Simulation summary

Compound & Space group & Method & Electron density-of-states effective mass [m_0] & N$_{c}$ at 300 K [cm^-3] & ΔE to next CB [eV] & Hole effective mass m$_{h}$* [m_0] & m$_{dh}$* [m_0] & Hole effective density of states (Nv) at 300 K [cm^-3] \\
\hline
orthorhombic Rb$_{2}$GaBS$_{4}$ & Fddd & r²SCAN+rVV10 & 1.3 & 3.8e+19 & 0.09 & 2.2 & 2.9 & 1.2e+20 \\